According to PBEsol, KRbGd2Se2S2 (P2/m) (1 + 1 superlattice) has a longitudinal speed of sound in a polycrystal of 3.888 km/s, a transverse speed of sound in a polycrystal of 2.261 km/s and an elastic Debye temperature of 245.8 K.